| Crystal | Space group | Case | Method | Cell volume per atom [A^3/atom] |
|---|---|---|---|---|
| Rh2Ag3 | R-3m | at 4 GPa | DFT (r2SCAN) | 15.4 |